{"compound": "4-atom Ru nucleus on low-cristobalite SiO2(101) covered with 4.9 NH2 per nm²", "system": "non-reacted adsorption configuration", "method": "rev-vdW-DF2", "remark": "the same calculation in r2SCAN+rVV10 missed its lab check; may include a change of the surface itself; the surface is metastable, as it has a lower form; the flat form isn't level", "energy of the heaped or upright form less the flat-lying form [eV]": 0.08}
{"compound": "Si", "space_group": "Fd-3m", "system": "recoiling Si atom, bonded to 4 Si, 144-atom cell at 0 K, kicked along [-0.04 -0.73 1], 35° from pointing at a bonded neighbour, on a line that passes 0.6 Å from the Si atom 3.8 Å ahead", "method": "r2SCAN molecular dynamics", "remark": "not checked against measurements; may be too low, as the damage wasn't relaxed; from the kinematics of one head-on collision with a free atom", "minimum incident Xe ion energy to transfer the threshold displacement energy (any surviving defect) [eV]": 44.8, "E_min of electrons to transfer E_d (any surviving defect) [keV]": 264}
{"compound": "surface reaction H2* + Cl* → HCl* + H* on the Al-terminated RuAl(100) surface", "method": "rev-vdW-DF2", "remark": "this method missed its lab check; probably too high; only an estimate, as no saddle converged; the top lies below the separated reactants or products", "activation barrier from reactants adsorbed at infinite separation [eV]": 1.39}
{"compound": "thermal ALD of Mo on Mo(110) from MoBr4, then Zn(C2H5)2", "system": "doses: 10 Pa for 2 s then 100 Pa for 10 s, with 5 s purges", "method": "a mean-field microkinetic model on RPBE//rev-vdW-DF2 (worse than guessing on published processes)", "remark": "this model missed its lab check; no growth of Mo, with solid C favoured; that may be false, as this functional puts deposition too far uphill", "net number of Mo atoms deposited per unit area per cycle at 300 °C [atoms/nm²]": 0.041, "net number of Mo atoms deposited per unit area per cycle at 400 °C [atoms/nm²]": 0.00}
{"compound": "tetragonal Al2Cu", "space_group": "I4/mcm", "system": "interstitial H paired with Ti substituting for Al, θ phase structure, 96-site supercell, 3.49 Å apart, sharing no host neighbours, H beside 2 Al", "method": "PBEsol on rescaled r2SCAN geometries", "remark": "not checked against measurements; the interaction reaches far, so further shells and periodic images may matter", "binding energy (positive for attraction) [eV]": -0.075}
{"compound": "amorphous indium gallium zinc oxide with an atomic ratio of In:Ga:Zn = 4:1:1", "system": "O atom (bonded to 3 In; 3.86 Å from the defect) at interstitial H (charge +1; as a hydroxyl; nearest metals Zn at 2.5 Å, In at 2.6 Å, Ga at 2.6 Å, In at 2.7 Å and In at 3.0 Å)", "method": "LAK on r2SCAN geometries", "remark": "such values missed their lab check; a learned potential made the glass; the sign means little, as η is near 1", "C_Q(¹⁷O) [MHz]": 4.70}
{"compound": "Si(001) surface covered with Si2N2O", "system": "Si dangling bond (backed by three Si, a centre of the Pb family) near the interface, 0.8 Å into the Si from interface 1, total charge 0, reaction: Si• + H2O → Si-OH + H", "method": "LC-ωPBE", "remark": "one path at one site in one model; the bonds that change differ from those named; the released atom ends up bonded, not free; not checked against measurements", "apparent activation energy relative to the separated neutral dangling bond and gas-phase H2O [eV]": 1.20}
{"compound": "bilayer of α-In2Se3 (fourfold side down) on α-In2Se3 (fourfold side up) midway between AcBbA BcCaB and AcBbA CaAbC stacking", "system": "compressed along the stacking direction at 4 GPa, stacking written bottom first, anions in caps", "method": "rev-vdW-DF2", "remark": "not checked against measurements; a layer's own planes slip at some shifts, so it may keep its form only by symmetry; sensitive to the choice of valence shells", "energy (enthalpy) relative to AcBbA BcCaB stacking [meV per unit cell]": 66.78, "interlayer distance between facing atomic planes [angstrom]": 2.692}
{"compound": "superlattice built from repeated rutile TiO2/SnO2 (001) bilayers", "system": "sublayers of 2 and 2 cation planes, respectively, stress-free P-421m structure", "method": "DD-PBE0 on r2SCAN+rVV10 geometries", "remark": "not checked against measurements", "computed bandgap [eV]": 3.43}
{"compound": "glassy LaAlO3", "system": "reaction La-O + H2O → La-OH + H-O of one molecule with one La-O bond, for one 2.5 Å bond chosen for a low-energy transition state, attacked La bonded to 6 O, leaving O bonded to 1 Al and 3 La at 91°, 111° and 141° to that bond", "method": "PBE0-D3(BJ) on r2SCAN+rVV10 geometries", "remark": "not checked against measurements; a learned potential made the glass; other bonds change too; the search is unsure in glasses with a metal", "energy of the molecular precursor state relative to the gas-phase molecule plus the empty glass [eV]": -0.92}
{"compound": "bcc Mo(110) / Al4-terminated Pnma Al3Ni(011) junction", "system": "stacking from bottom to top, 8:1 coincidence cell, strain ≤ 2.2%, close-packed rows rotated by 12° from one crystal to the next", "method": "PBEsol + Landauer transport", "remark": "the same calculation in r2SCAN missed its lab check on sharp joins of pure metals; an idealized interface", "specific resistance [fΩ m²]": 3.30, "1 − T̄ for electrons incident from the lower Mo (T̄ = mean transmission probability) [%]": 82.0, "mean R for electrons entering the interface from the upper Al3Ni [%]": 58.3, "ballistic Landauer conductance per unit area [×10¹⁵ S/m²]": 0.2126}
{"compound": "SiO2/Si3N4 interface", "system": "N atom (bonded to 4 Si at 1.74 to 2.02 Å; 2.4 Å from the defect's centre; 6.1 Å into the amorphous Si3N4 from the interface) at an N vacancy (charge -3; 4.6 Å into the amorphous Si3N4 from the interface) in a stack", "method": "PBEsol ΔSCF on HSE06 geometries", "remark": "atoms' shifts narrowly missed their lab check; one small model of the interface; atoms move off their sites", "N 1s core-level shift (CLS) referenced to the same atom in the defect-free cell [eV]": -0.87, "N 1s binding-energy shift excluding final-state screening, vs. the same atom with no defect [eV]": -0.58, "final-state (screening) contribution to the N 1s binding energy shift relative to the same atom in the defect-free structure [eV]": -0.29}
{"compound": "polar orthorhombic (Pca21) Hf0.5Zr0.5O2 with Ba on 9.38% of the cation sites and compensating vacancies on 4.69% of the O sites", "system": "stress-free, one quasi-random Zr15Hf14Ba3O61 cell", "method": "r2SCAN+rVV10", "remark": "not checked against measurements; a more distorted form of the stress-free polar phase is lower", "cell parameter a [angstrom]": 5.300, "unit-cell parameter b [angstrom]": 5.070, "c-axis lattice parameter [angstrom]": 5.174}
{"compound": "monoclinic HfO2", "system": "Os substituting for Hf, spin magnetic moments of 0 and 1 μB in charge states -2 and -3, respectively", "method": "DFT-r2SCAN", "remark": "a lower electronic state was found; one charge is never the lowest (negative U); the host also self-traps holes; such energies were too low in their lab check", "E_em^vert (h⁺ capture, initial q = -3) [eV]": 2.07}
{"compound": "the gas-phase dissociative ionization e⁻ + SeOBr → SeO + Br⁺ + 2 e⁻", "method": "CCSD(T)//ωB97X-D3(BJ)", "remark": "not checked against measurements", "E_th (thermochemical, 0 K) [eV]": 13.41}
{"compound": "[SiO2(OH)2]²⁻ anion in water", "system": "tetrahedral geometry, singlet state", "method": "ωB97M-V/SMD//B3LYP-D4 with no outer waters", "highest occupied MO energy [eV]": -8.659, "ε_LUMO (orbital may be diffuse) [eV]": 0.927, "solvation free energy (continuum model) [kJ mol⁻¹]": -1032.9, "dipole moment about the center of mass [D]": 7.81}
{"compound": "elementary step Ti(NH2)Cl* → Ti(NH2)* + Cl* at the N/Ti-terminated (100) surface of TiN", "method": "rev-vdW-DF2", "remark": "this method puts whole depositions too far uphill", "ΔE_r (each adsorbed species calculated separately) [eV]": 1.62}
{"compound": "amorphous Al2O3 surface at a coverage of 7.2 OH per nm²", "system": "surface O atom (bonded to Al, and to C of the adsorbate; accepting an H bond from O; 0.7 Å below the adsorbate-free surface's top heavy atom) beside reacted MeCHO (bonded to the surface, from which H2O came loose), coverage 0.90 × 10¹⁴ cm⁻²", "method": "r2SCAN on r2SCAN+rVV10 geometries", "remark": "one small patch, and a learned potential made the glass; the surface is metastable, as it has a lower form; other products may be lower", "O Bader charge (ground state) [e]": -1.35, "Bader charge on O in the core-hole state, including the charge of the hole [e]": -0.76}
{"compound": "Rh", "space_group": "Fm-3m", "system": "P on Rh's site", "method": "DFT-PBEsol", "remark": "not checked against measurements", "site energy of P relative to its most favourable site, E_f − E_f,min [eV]": 0.00}
{"compound": "gas-phase reaction SiCl3(CH2CH2CH3) + Si(O)(OSiH3)3 → SiCl3(CH2CH2CH2) + Si(OH)(OSiH3)3", "system": "second reactant: a molecular model of a non-bridging oxygen, which is an Si-O radical; surface modeled: silica", "method": "ωB97M-V//ωB97X-D3(BJ)", "remark": "not checked against measurements", "H(products) − H(reactants) at 298 K [kJ mol⁻¹]": -83.0, "Gibbs free energy of the products relative to the reactants at 100 °C and 1 bar [kJ mol⁻¹]": -87.0, "Gibbs free energy of the products relative to the reactants at 200 °C and 1 bar [kJ mol⁻¹]": -88.6, "Gibbs free energy of the products relative to the reactants at 300 °C and 1 bar [kJ mol⁻¹]": -90.6, "Gibbs free energy of the products relative to the reactants at 400 °C and 1 bar [kJ mol⁻¹]": -92.7}
{"compound": "Si in place of one Mo atom 4.6 Å below the Si-terminated hexagonal MoSi2(10-11) surface", "method": "r2SCAN+rVV10 on rescaled rev-vdW-DF2 geometries", "remark": "the same calculation in rev-vdW-DF2 missed its lab check on pure metals", "ΔE_sub (Si from Si(s), Mo to Mo(s)) [eV]": 4.57}
{"compound": "a-Ta2O5 with a surface OH coverage of 4.7 per nm²", "system": "(1-ethyl-1,4-cyclohexadiene)(ethylbenzene)ruthenium adsorbed, lateral cell area 1.27 nm², under 10 Pa of gas", "method": "transition-state theory on ωB97M-V//r2SCAN+rVV10", "remark": "not checked against measurements; one patch of a glass that a learned potential made; the slab has a lower form", "log10 of the equilibrium fractional coverage of the molecular (non-dissociated) precursor state at 250 °C, ignoring its reactions": -0.4}
{"compound": "free pair of neutral tantalum and osmium atoms", "system": "lowest electronic state found, relative to the separated-atom limit", "method": "scalar-relativistic Hartree-Fock", "remark": "not checked against measurements; lacks spin-orbit coupling, which matters here", "pair interaction energy at an interatomic distance of 1.8 Å [eV]": 3.865, "pair interaction energy at an interatomic distance of 2 Å [eV]": 0.886}
{"compound": "N_O in a-In2O3", "system": "at the oxygen site whose three bonds to indium measured 2.02, 2.10 and 2.16 Å before defect formation", "method": "DFT-r2SCAN", "remark": "a learned potential made the glass; not checked against measurements, and a related check on crystals missed; the RPA puts such levels lower in energy; one site in one model; in a larger cell the conduction band may take its electrons", "(-/+) level's depth below the conduction band minimum [eV]": 0.09}